DFT results

Sn2Ru3CoMn2 (Fmmm)
functional: r2SCAN meta-GGA
mean distance from Ru to its 14 nearest neighbours: 2.854 Å